Computed values

When C on O's site in monoclinic HfO2 [P21/c] (on the O site with 4 Hf neighbours at a mean 2.20 Å, net spin 1 μB at charge +1 and 0 μB at charge 0, in a metastable form at charge +1) is calculated with DD-r2SCAN (remark: one charge is never the lowest (negative U); such values missed their lab check), the vertical emission energy for radiative electron capture at charge state +1 is 2.00 eV and the vertical optical ionization energy, electron to the conduction band, initial charge state 0 is 4.48 eV.
We ran HSE06 hybrid DFT on a N antisite on the Si site (NSi) in β-trisilicon tetranitride [P6₃/m, hexagonal] (M_tot = 1 μ_B at q = -2, M_tot = 0 μ_B at q = -3) (remark: such energies were too low in their lab check) and found that its vertical emission energy for radiative electron capture at charge state -2 is 0.15 eV, its vertical optical ionization energy, electron to the conduction band, initial charge state -3 is 3.87 eV, its Eem^vert (h⁺ capture, initial q = -3) is 1.89 eV and its vertical photoionization energy for hole emission from charge state -2 is 5.62 eV.
When a Re substitutional (ReSi) in c-elemental silicon (M_tot = 2 μ_B at q = +1, M_tot = 1 μ_B at q = 0) is calculated with DD-r2SCAN (remark: such values missed their lab check), the vertical emission energy for radiative electron capture at charge state +1 is 1.05 eV and the vertical photoionization energy for hole emission from charge state +1 is 0.10 eV.